crystal	system	method	remark	energy above the lowest structure found for this film [meV per cation]
polar o-phase (Pca21) HfO₂ (001) film with 3 layers of metal ions and vacuum on both sides	without surface passivation, polar axis along [001]	r2SCAN+rVV10	not checked against measurements; includes the effect of the field from its faces' net charge; it may have no barrier to the lower form; only metastable	459